{"formula": "Cu(hfac)2 adsorbed on Al-terminated θ-CuAl2(001)", "case": "hfac: hexafluoroacetylacetonate", "xc": "rev-vdW-DF2", "longest oxygen-carbon bond length in the adsorbate [Å]": 1.49, "max. C-C bond length (adsorbate) [Å]": 1.53, "longest carbon-fluorine bond length in the adsorbate [Å]": 1.41}